Relaxed structures from a DFT study of these cases:
- tricarbonyl(1,3-cyclohexadiene)ruthenium adsorbed on a full inhibitor layer of butanethiol (bound by BuSH → C4H9S* + ½ H2; 6.1 per nm²) on bare Cu(111)
- the reaction Ru(chd)(CO)3 → Ru(CO)3* + chd* (Ru(chd)(CO)3 = tricarbonyl(1,3-cyclohexadiene)ruthenium) at a full inhibitor layer of butanethiol (bound by BuSH → C4H9S* + ½ H2; 6.1 per nm²) on bare Cu(111)
- the reaction Ru(chd)(CO)3 → Ru(chd)(CO)2* + CO* (Ru(chd)(CO)3 = tricarbonyl(1,3-cyclohexadiene)ruthenium) at a full inhibitor layer of butanethiol (bound by BuSH → C4H9S* + ½ H2; 6.1 per nm²) on bare Cu(111)
- the reaction [C4H9S]* + Ru(chd)(CO)3 → [C4H9S]Ru(chd)(CO)2* + CO (Ru(chd)(CO)3 = tricarbonyl(1,3-cyclohexadiene)ruthenium) at a full inhibitor layer of butanethiol (bound by BuSH → C4H9S* + ½ H2; 6.1 per nm²) on bare Cu(111)
- tricarbonyl(1,3-cyclohexadiene)ruthenium adsorbed on a full inhibitor layer of butanethiol (bound by BuSH → C4H9S* + ½ H2; 6.1 per nm²), less one molecule per cell, on bare Cu(111)
- the reaction Ru(chd)(CO)3 → Ru(chd)(CO)2* + CO* (Ru(chd)(CO)3 = tricarbonyl(1,3-cyclohexadiene)ruthenium) at a full inhibitor layer of butanethiol (bound by BuSH → C4H9S* + ½ H2; 6.1 per nm²), less one molecule per cell, on bare Cu(111)
- the reaction [C4H9S]* + Ru(chd)(CO)3 → [C4H9S]Ru(chd)(CO)2* + CO (Ru(chd)(CO)3 = tricarbonyl(1,3-cyclohexadiene)ruthenium) at a full inhibitor layer of butanethiol (bound by BuSH → C4H9S* + ½ H2; 6.1 per nm²), less one molecule per cell, on bare Cu(111)

They can include metastable forms and reference structures, such as a clean host or a free molecule. Learned potentials proposed many of the starting structures, and made any amorphous part.

A slab (C41Cu108H80O3RuS8), relaxed in r2SCAN+rVV10 with the first 54 atoms held:
241
Lattice="13.0813 0 0 -6.5407 11.3288 0 0 0 32.5" pbc="T T F"
Cu 2.907 0 6
Cu 7.267 0 6
Cu 11.628 0 6
Cu 0.727 1.259 6
Cu 5.087 1.259 6
Cu 9.448 1.259 6
Cu -1.454 2.518 6
Cu 2.907 2.518 6
Cu 7.267 2.518 6
Cu 0.727 3.776 6
Cu 5.087 3.776 6
Cu 9.448 3.776 6
Cu -1.454 5.035 6
Cu 2.907 5.035 6
Cu 7.267 5.035 6
Cu -3.634 6.294 6
Cu 0.727 6.294 6
Cu 5.087 6.294 6
Cu -1.454 7.553 6
Cu 2.907 7.553 6
Cu 7.267 7.553 6
Cu -3.634 8.811 6
Cu 0.727 8.811 6
Cu 5.087 8.811 6
Cu -5.814 10.07 6
Cu -1.453 10.07 6
Cu 2.907 10.07 6
Cu 1.454 0 8.056
Cu 5.814 0 8.056
Cu 10.174 0 8.056
Cu -0.727 1.259 8.056
Cu 3.634 1.259 8.056
Cu 7.994 1.259 8.056
Cu 1.454 2.518 8.056
Cu 5.814 2.518 8.056
Cu 10.174 2.518 8.056
Cu -0.727 3.776 8.056
Cu 3.634 3.776 8.056
Cu 7.994 3.776 8.056
Cu -2.907 5.035 8.056
Cu 1.454 5.035 8.056
Cu 5.814 5.035 8.056
Cu -0.727 6.294 8.056
Cu 3.634 6.294 8.056
Cu 7.994 6.294 8.056
Cu -2.907 7.553 8.056
Cu 1.454 7.553 8.056
Cu 5.814 7.553 8.056
Cu -5.087 8.811 8.056
Cu -0.727 8.811 8.056
Cu 3.634 8.811 8.056
Cu -2.907 10.07 8.056
Cu 1.454 10.07 8.056
Cu 5.814 10.07 8.056
Cu 2.162 1.25 10.119
Cu 10.9 1.242 10.118
Cu 6.525 1.252 10.12
Cu -0.007 2.502 10.079
Cu 4.355 2.519 10.117
Cu 8.716 2.528 10.104
Cu 2.184 3.749 10.095
Cu 6.528 3.74 10.113
Cu 10.899 3.747 10.101
Cu -0.036 5.024 10.081
Cu 4.357 5.024 10.1
Cu 8.723 5.025 10.105
Cu -2.185 6.303 10.101
Cu 2.186 6.3 10.095
Cu 6.526 6.306 10.114
Cu -0.008 7.544 10.081
Cu 4.353 7.528 10.123
Cu 8.715 7.519 10.107
Cu -2.184 8.806 10.119
Cu 2.16 8.8 10.121
Cu 6.523 8.798 10.126
Cu -4.371 10.058 10.085
Cu 0.001 10.08 10.118
Cu 4.36 10.059 10.106
Cu -2.179 11.316 10.108
Cu 2.172 11.317 10.083
Cu 6.545 11.294 10.117
Cu 0.693 1.262 12.148
Cu 5.11 1.279 12.136
Cu 9.455 1.259 12.097
Cu 0.713 3.8 12.087
Cu -1.448 5.029 12.123
Cu 2.852 5.029 12.103
Cu 7.287 5.026 12.07
Cu 0.715 6.253 12.087
Cu -3.632 8.793 12.101
Cu 0.686 8.789 12.147
Cu 5.099 8.77 12.145
Cu 2.861 10.117 12.107
Cu -3.678 11.261 12.104
Cu -1.438 2.554 12.167
Cu 2.84 2.578 12.179
Cu 7.302 2.556 12.187
Cu 9.472 3.741 12.176
Cu 5.089 3.769 12.182
Cu -3.612 6.316 12.18
Cu 5.086 6.278 12.188
Cu -1.434 7.502 12.17
Cu 2.839 7.48 12.189
Cu 7.297 7.495 12.19
Cu -5.794 10.067 12.181
Cu -1.455 10.116 12.177
Cu 0.749 11.313 12.172
Cu 5.081 11.258 12.166
S 3.622 1.273 13.825
S 3.617 8.783 13.847
S 7.352 1.259 14.039
S 12.199 1.26 13.962
S 10.04 5.034 13.998
S -1.012 8.792 13.993
S 7.323 8.785 14.045
S 4.977 5.013 14.064
H 7.158 5.852 14.69
H 7.091 4.084 14.794
H -0.893 5.884 14.761
H -0.979 4.108 14.867
H 9.463 0.483 14.965
H 1.029 2.293 15.013
H 9.354 2.254 14.972
C 6.553 5.006 15.031
H 1.008 7.871 14.953
H -3.614 9.487 14.957
H 1 9.641 15.029
H 1.132 0.525 15.086
C -1.518 5.039 15.066
H -3.87 7.745 15.136
C 8.805 1.33 15.178
C 0.467 1.38 15.23
C -4.346 8.725 15.234
C 0.396 8.745 15.194
H 4.96 2.595 15.276
H 5.016 7.486 15.268
C 4.092 1.961 15.463
C 4.114 8.064 15.471
H 3.264 2.594 15.793
H 3.317 7.376 15.765
H 5.245 0.27 16.061
H 5.223 9.742 16.176
H 3.554 0.177 16.542
C 4.408 0.86 16.451
C -1.949 5.147 16.514
C 6.293 5.116 16.523
C 4.36 9.148 16.498
H 3.505 9.832 16.531
C 8.284 1.301 16.604
C -0.138 1.411 16.62
C -0.132 8.677 16.616
C -4.887 8.955 16.636
H 7.539 2.096 16.725
H -0.911 2.187 16.659
H 10.411 4.352 16.729
H 5.691 6.007 16.731
H -2.489 6.09 16.656
H -0.796 7.812 16.722
H -5.301 9.969 16.702
H 7.751 0.357 16.779
H 12.429 0.465 16.816
H 8.228 5.98 16.842
H 7.356 8.272 16.819
H -0.745 9.559 16.822
H 5.698 4.263 16.87
H 8.167 4.263 17.141
C 7.609 5.194 17.289
H -0.084 5.867 17.337
H 1.676 7.766 17.324
H -0.248 4.131 17.356
H 10.143 0.701 17.508
H 9.89 2.429 17.478
H 1.43 2.609 17.478
C -0.803 5.06 17.514
H -2.939 9.343 17.467
C 9.381 1.474 17.648
C 1.014 8.586 17.621
H 1.617 9.499 17.555
H 1.658 0.886 17.697
C 0.899 1.678 17.709
H 5.586 2.148 17.699
H -3.512 7.712 17.727
C -3.831 8.761 17.72
C 4.76 1.438 17.818
O 2.746 5.12 17.902
H 5.449 7.875 17.854
C 4.607 8.573 17.892
H 3.907 2.022 18.185
H 3.739 7.981 18.205
H -0.525 11.136 18.455
H 5.779 10.231 18.619
C 5.153 0.366 18.822
C 7.426 5.464 18.774
C -1.326 5.121 18.943
H 6.905 6.41 18.939
C 4.895 9.662 18.915
C 2.944 5.032 19.028
H 4.058 10.363 18.989
H -2.201 10.983 18.982
C 8.84 1.425 19.071
C 0.264 1.775 19.091
H -0.548 2.505 19.092
H -2.046 4.317 19.126
H -1.843 6.066 19.132
C 0.566 8.372 19.059
C -4.34 9.151 19.101
H -4.609 10.211 19.135
H 8.087 2.204 19.229
H 6.827 4.682 19.247
H 0.042 7.422 19.171
H 8.365 0.462 19.278
H 8.385 5.514 19.297
H -0.157 0.818 19.405
H 7.848 8.581 19.368
H -0.111 9.161 19.393
H -0.525 5.025 19.679
H 1.422 8.36 19.738
H 5.426 0.789 19.791
H 9.633 1.572 19.807
H 0.985 2.09 19.849
H 5.339 3.175 19.8
H -3.589 8.971 19.874
H 5.08 9.251 19.908
H 3.148 2.074 20.277
C 4.892 3.35 20.773
Ru 3.307 4.902 20.91
C 3.622 2.729 20.998
C 4.57 6.316 21.074
O 5.4 7.088 21.246
C 1.71 5.821 21.428
H 6.642 4.211 21.648
O 0.776 6.357 21.823
C 5.867 3.491 21.921
H 6.379 2.533 22.073
C 2.954 3.141 22.174
H 1.942 2.82 22.391
C 3.662 4.112 22.957
C 5.145 3.93 23.204
H 5.563 4.865 23.581
H 3.108 4.564 23.775
H 5.286 3.188 23.999

A slab (C41Cu108H80O3RuS8), relaxed in r2SCAN+rVV10 with the first 54 atoms held:
241
Lattice="13.0813 0 0 -6.5407 11.3288 0 0 0 32.5" pbc="T T F"
Cu 2.907 0 6
Cu 7.267 0 6
Cu 11.628 0 6
Cu 0.727 1.259 6
Cu 5.087 1.259 6
Cu 9.448 1.259 6
Cu -1.454 2.518 6
Cu 2.907 2.518 6
Cu 7.267 2.518 6
Cu 0.727 3.776 6
Cu 5.087 3.776 6
Cu 9.448 3.776 6
Cu -1.454 5.035 6
Cu 2.907 5.035 6
Cu 7.267 5.035 6
Cu -3.634 6.294 6
Cu 0.727 6.294 6
Cu 5.087 6.294 6
Cu -1.454 7.553 6
Cu 2.907 7.553 6
Cu 7.267 7.553 6
Cu -3.634 8.811 6
Cu 0.727 8.811 6
Cu 5.087 8.811 6
Cu -5.814 10.07 6
Cu -1.453 10.07 6
Cu 2.907 10.07 6
Cu 1.454 0 8.056
Cu 5.814 0 8.056
Cu 10.174 0 8.056
Cu -0.727 1.259 8.056
Cu 3.634 1.259 8.056
Cu 7.994 1.259 8.056
Cu 1.454 2.518 8.056
Cu 5.814 2.518 8.056
Cu 10.174 2.518 8.056
Cu -0.727 3.776 8.056
Cu 3.634 3.776 8.056
Cu 7.994 3.776 8.056
Cu -2.907 5.035 8.056
Cu 1.454 5.035 8.056
Cu 5.814 5.035 8.056
Cu -0.727 6.294 8.056
Cu 3.634 6.294 8.056
Cu 7.994 6.294 8.056
Cu -2.907 7.553 8.056
Cu 1.454 7.553 8.056
Cu 5.814 7.553 8.056
Cu -5.087 8.811 8.056
Cu -0.727 8.811 8.056
Cu 3.634 8.811 8.056
Cu -2.907 10.07 8.056
Cu 1.454 10.07 8.056
Cu 5.814 10.07 8.056
Cu 8.722 0.001 10.106
Cu 2.17 1.235 10.123
Cu 6.53 1.235 10.127
Cu -0.013 2.518 10.097
Cu 4.346 2.508 10.105
Cu 8.717 2.523 10.107
Cu 2.182 3.746 10.089
Cu 6.523 3.752 10.091
Cu 10.891 3.784 10.071
Cu -0.036 5.028 10.103
Cu 4.36 5.022 10.118
Cu 8.672 5.015 10.095
Cu -2.188 6.268 10.06
Cu 2.189 6.295 10.103
Cu 6.525 6.287 10.099
Cu -0.01 7.524 10.104
Cu 8.714 7.533 10.078
Cu 4.36 7.554 10.105
Cu 2.18 8.811 10.138
Cu 6.527 8.807 10.129
Cu -4.353 10.049 10.095
Cu 0.02 10.058 10.111
Cu 4.376 10.106 10.115
Cu -6.532 11.319 10.123
Cu -2.168 11.275 10.085
Cu 10.893 1.276 10.154
Cu -2.169 8.753 10.158
Cu 5.066 1.228 12.112
Cu 7.253 2.534 12.128
Cu -1.466 2.684 12.122
Cu 0.762 3.81 12.088
Cu 9.428 3.796 12.144
Cu 2.906 4.993 12.131
Cu 0.8 6.23 12.096
Cu 5.07 6.329 12.138
Cu 9.407 6.257 12.069
Cu 7.262 7.474 12.121
Cu -3.591 8.742 12.138
Cu 2.928 10.142 12.125
Cu -3.602 11.246 12.105
Cu 11.658 0.096 12.228
Cu 0.731 1.296 12.164
Cu 9.47 1.309 12.176
Cu 2.914 2.544 12.204
Cu 5.074 3.7 12.165
Cu 7.238 5.009 12.174
Cu -1.431 7.208 12.187
Cu 2.903 7.48 12.19
Cu 0.73 8.739 12.157
Cu 5.11 8.86 12.152
Cu -5.803 10.119 12.156
Cu -1.44 10.063 12.151
Cu 0.728 11.274 12.195
S -2.121 5.097 13.305
S 5.742 4.929 13.943
S 3.655 8.735 13.912
S 7.996 8.742 13.867
S -0.787 8.778 13.867
S 3.264 1.08 14.001
S 8.064 1.197 13.962
S -0.462 1.307 14.152
Cu 1.399 2.766 14.214
H 2.95 5.652 14.515
H 5.497 0.693 14.823
H 0.628 6.013 14.878
C -2.62 5.511 15.021
H 9.543 6.101 14.962
C 4.638 1.229 15.226
H -3.145 8.246 15.21
H 5.678 8.32 15.172
H 6.099 10.467 15.212
H 4.922 2.283 15.268
H 4.497 7.03 15.346
H 1.148 8.938 15.288
H 2.767 10.981 15.324
H 9.969 1.294 15.433
H 7.086 3.537 15.369
H 7.618 5.23 15.43
H -1.824 6.167 15.384
C 4.624 8.109 15.36
C -4.047 8.828 15.396
C 0.117 9.276 15.404
H 0.124 10.366 15.399
H 1.064 0.021 15.48
C -0.025 0.104 15.497
C 9.05 0.705 15.459
H 3.42 3.357 15.475
C 6.747 4.572 15.465
C 2.571 5.369 15.505
H -3.753 9.877 15.484
C 2.487 3.881 15.627
H 9.401 3.749 15.652
H -1.942 3.648 15.838
C 1.259 6.062 15.787
C 10.287 4.324 15.946
H 1.449 7.117 15.972
H 3.321 5.712 16.227
C 1.488 3.258 16.389
H -0.799 7.651 16.447
H 7.939 7.308 16.453
H 3.09 0.682 16.626
C 4.184 0.679 16.575
H 1.584 2.204 16.631
C -4.814 8.344 16.61
C -0.562 8.7 16.633
C 4.119 8.75 16.636
H 4.384 9.81 16.628
H -2.067 10.957 16.635
H 7.285 0.436 16.656
C 8.248 0.951 16.725
H 4.995 4.222 16.66
C 5.918 4.808 16.717
H 3.024 8.714 16.658
H 7.356 8.938 16.718
C 12.54 0.605 16.837
H -0.523 1.694 16.842
H 8.012 2.017 16.797
H 5.617 5.857 16.75
H -1.525 9.191 16.78
H 11.489 0.335 16.945
C 0.505 5.43 16.93
C 0.395 3.999 16.966
H -0.524 3.501 17.226
H -0.376 5.976 17.234
C 10.152 4.829 17.381
H 9.301 5.517 17.423
H -2.06 5.442 17.63
H 5.787 1.627 17.663
C 4.723 1.418 17.794
H -3.08 7.825 17.764
H 5.743 7.947 17.807
H 1.199 8.25 17.79
H 1.31 0.304 17.901
H 4.225 2.391 17.874
C 4.663 8.097 17.903
C -3.98 8.434 17.886
C 0.268 8.816 17.907
H 2.657 10.752 17.892
C 0.241 0.101 18.047
C 8.973 0.488 17.986
H 6.937 3.401 17.978
C 6.648 4.455 18.007
H 4.226 7.098 18.003
H -3.636 9.466 18.017
H 9.936 0.998 18.053
H 7.579 5.022 18.062
H 0.56 9.859 18.052
H 6.693 10.343 18.121
H 9.13 3.118 18.205
C 9.991 3.743 18.427
H 10.87 3.094 18.471
Ru 1.561 4.571 18.664
H 7.985 6.96 19.027
H -0.752 7.262 19.027
H -1.486 10.99 19.001
C 4.514 0.608 19.064
C 8.353 7.984 19.134
C -0.466 8.309 19.142
C 4.37 8.92 19.147
H 4.795 9.919 19.055
H 3.458 0.375 19.217
H 4.869 4.188 19.224
H 7.241 0.198 19.274
C 8.193 0.73 19.272
C -0.227 0.756 19.34
H -0.079 1.837 19.294
C 5.823 4.719 19.257
H 7.49 8.623 19.337
H -1.38 8.879 19.328
H 3.296 9.031 19.305
H 7.972 1.79 19.418
H 9.853 4.167 19.423
H 5.599 5.783 19.368
H 11.792 0.576 19.518
C 2.469 6.015 19.564
C 2.229 3.183 19.81
C 0.103 4.699 19.764
H 4.863 1.139 19.95
H -4.081 8.013 20.012
H 0.162 8.38 20.032
H 4.782 8.456 20.044
H 8.762 0.39 20.14
H 0.325 0.381 20.204
H 6.354 4.397 20.155
O 2.751 6.802 20.356
O -0.779 4.808 20.499
O 2.561 2.418 20.602

A slab (C41Cu108H80O3RuS8), relaxed in r2SCAN+rVV10 with the first 54 atoms held:
241
Lattice="13.0813 0 0 -6.5407 11.3288 0 0 0 32.5" pbc="T T F"
Cu 2.907 0 6
Cu 7.267 0 6
Cu 11.628 0 6
Cu 0.727 1.259 6
Cu 5.087 1.259 6
Cu 9.448 1.259 6
Cu -1.454 2.518 6
Cu 2.907 2.518 6
Cu 7.267 2.518 6
Cu 0.727 3.776 6
Cu 5.087 3.776 6
Cu 9.448 3.776 6
Cu -1.454 5.035 6
Cu 2.907 5.035 6
Cu 7.267 5.035 6
Cu -3.634 6.294 6
Cu 0.727 6.294 6
Cu 5.087 6.294 6
Cu -1.454 7.553 6
Cu 2.907 7.553 6
Cu 7.267 7.553 6
Cu -3.634 8.811 6
Cu 0.727 8.811 6
Cu 5.087 8.811 6
Cu -5.814 10.07 6
Cu -1.453 10.07 6
Cu 2.907 10.07 6
Cu 1.454 0 8.056
Cu 5.814 0 8.056
Cu 10.174 0 8.056
Cu -0.727 1.259 8.056
Cu 3.634 1.259 8.056
Cu 7.994 1.259 8.056
Cu 1.454 2.518 8.056
Cu 5.814 2.518 8.056
Cu 10.174 2.518 8.056
Cu -0.727 3.776 8.056
Cu 3.634 3.776 8.056
Cu 7.994 3.776 8.056
Cu -2.907 5.035 8.056
Cu 1.454 5.035 8.056
Cu 5.814 5.035 8.056
Cu -0.727 6.294 8.056
Cu 3.634 6.294 8.056
Cu 7.994 6.294 8.056
Cu -2.907 7.553 8.056
Cu 1.454 7.553 8.056
Cu 5.814 7.553 8.056
Cu -5.087 8.811 8.056
Cu -0.727 8.811 8.056
Cu 3.634 8.811 8.056
Cu -2.907 10.07 8.056
Cu 1.454 10.07 8.056
Cu 5.814 10.07 8.056
Cu 2.133 1.232 10.099
Cu 6.53 1.231 10.139
Cu 10.881 1.266 10.125
Cu -0.014 2.521 10.12
Cu 4.349 2.501 10.093
Cu 8.722 2.522 10.103
Cu 6.523 3.741 10.094
Cu 2.156 3.766 10.08
Cu 4.339 5.016 10.098
Cu 8.692 5.03 10.082
Cu -2.166 6.276 10.108
Cu 2.179 6.295 10.119
Cu 6.524 6.269 10.113
Cu 0.015 7.532 10.08
Cu 4.37 7.519 10.109
Cu 8.719 7.537 10.081
Cu -2.193 8.808 10.11
Cu 2.202 8.803 10.09
Cu 6.526 8.797 10.126
Cu -4.368 10.067 10.1
Cu 0.004 10.068 10.106
Cu 4.367 10.062 10.081
Cu -2.198 11.308 10.101
Cu 2.176 11.324 10.121
Cu 6.538 11.324 10.104
Cu 10.891 3.787 10.158
Cu -0.007 5.001 10.169
Cu 2.872 2.495 12.072
Cu 7.243 2.526 12.133
Cu 5.044 3.701 12.145
Cu 2.872 5.009 12.123
Cu 7.182 4.961 12.134
Cu -3.576 6.301 12.087
Cu 7.256 7.448 12.116
Cu -1.43 7.554 12.084
Cu -3.641 8.807 12.131
Cu 0.848 8.772 12.076
Cu -5.832 10.125 12.129
Cu -1.492 10.101 12.131
Cu 2.938 10.118 12.112
Cu 5.073 11.268 12.087
Cu 2.844 0.023 12.162
Cu 0.638 1.276 12.249
Cu 5.083 1.258 12.151
Cu 9.456 1.297 12.187
Cu -1.485 2.609 12.175
Cu 9.435 3.811 12.169
Cu 0.757 6.276 12.187
Cu 5.09 6.268 12.176
Cu 2.929 7.468 12.167
Cu 5.088 8.772 12.169
Cu 0.738 11.25 12.221
Cu 0.745 3.808 12.349
Cu -1.39 5.076 12.338
C 1.554 2.547 13.574
S 7.889 8.81 13.83
S -0.441 9.094 13.808
S 8.618 5.162 13.853
S 3.53 8.776 13.928
S 4.171 0.455 14.022
S 11.966 0.972 13.977
S 8.003 1.267 13.96
S 4.754 4.945 13.987
C -1.422 6.116 14.313
O 1.832 2.238 14.672
Ru 0.13 5.131 14.687
H 2.735 6.4 14.699
O -2.254 6.861 14.665
H 4.211 2.65 15.027
H 6.655 10.554 15.013
H 10.168 3.82 15.103
H -0.172 11.016 15.16
H 6.45 3.916 15.349
H 4.875 7.333 15.289
H -3.344 8.54 15.321
C 12.922 0.216 15.367
H 0.753 0.802 15.448
C 4.451 1.656 15.399
C 9.204 4.259 15.355
H 6.543 5.682 15.406
C 2.007 6.043 15.412
H 0.742 7.798 15.37
C 4.546 8.365 15.427
H 5.424 9.005 15.39
C -4.284 9.073 15.414
C -0.014 9.962 15.37
H -4.073 10.144 15.445
H 2.747 11.22 15.449
C 8.941 0.924 15.528
H 9.819 1.568 15.497
H 8.488 3.448 15.474
C -0.6 3.633 15.526
H 2.707 4.047 15.47
C 5.864 4.83 15.465
H 1.057 9.792 15.512
H 5.534 1.621 15.555
C 0.898 6.824 15.796
C 1.994 4.723 15.914
H -1.284 8.5 16.33
O -0.938 2.964 16.409
H -3.054 5.906 16.466
H 7.634 7.591 16.454
H 3.204 0.337 16.589
C 9.274 5.13 16.598
C -0.039 6.149 16.638
C 8 8.61 16.617
C -0.835 9.467 16.561
C 12.197 0.187 16.707
H 11.411 0.934 16.735
C 3.688 1.315 16.683
H 8.322 5.649 16.73
H 2.888 7.864 16.688
C 3.739 8.545 16.702
H 7.115 9.236 16.743
H 3.315 9.554 16.731
H -1.679 10.144 16.716
H 7.222 0.541 16.771
C 8.111 1.171 16.776
H 2.87 2.026 16.811
H 7.737 2.201 16.779
H 4.447 3.937 16.815
C 5.081 4.825 16.766
H 4.398 5.679 16.797
H -0.992 6.639 16.807
H 5.16 10.556 16.844
C 1.63 4.447 17.351
H 1.374 3.392 17.467
H 0.592 1.397 17.675
H 10.501 3.752 17.702
H 0.787 8.602 17.668
C 0.462 5.33 17.798
H -3.438 7.905 17.799
C -0.004 9.34 17.836
C 0.077 0.451 17.864
H 5.279 0.502 17.891
C 4.55 1.315 17.942
H 6.69 4.007 17.936
C 9.588 4.328 17.858
H 5.051 7.334 17.909
C -4.227 8.66 17.88
H -3.71 9.625 17.926
H -5.681 11.015 17.88
H 5.141 2.235 17.988
H 8.792 3.6 18.03
H 2.513 4.618 17.982
C 5.994 4.852 17.988
H 6.616 5.753 17.957
C 4.536 8.294 17.98
H 0.513 10.281 18.036
C 8.903 0.92 18.058
H 9.799 1.543 18.054
H 5.325 9.041 18.091
H 2.719 11.213 18.066
H -0.349 4.724 18.208
H 0.767 6.017 18.6
H -1.317 7.984 18.907
H -2.535 5.929 18.964
C 9.74 5.202 19.093
H 2.873 7.535 19.148
H 7.459 7.541 19.116
C -0.821 8.946 19.057
H 3.127 0.25 19.189
C 12.462 0.518 19.217
C 3.71 1.175 19.205
C 3.639 8.313 19.212
C 8.06 8.454 19.163
C 8.098 1.197 19.323
H 11.772 1.365 19.253
H 2.999 2.002 19.294
H 7.74 2.23 19.346
C 5.229 4.808 19.305
H 8.825 5.76 19.302
H 3.121 9.272 19.307
H 7.373 9.284 19.34
H -1.598 9.685 19.271
H 7.221 0.551 19.395
H 4.638 3.894 19.389
H 4.541 5.652 19.388
H 5.341 10.942 19.418
H -0.188 8.859 19.944
H 0.101 0.64 20.03
H 9.975 4.603 19.976
H -4.361 8.375 20.029
H 4.33 1.164 20.104
H 4.21 8.149 20.128
H 8.705 1.036 20.216
H 5.908 4.846 20.16
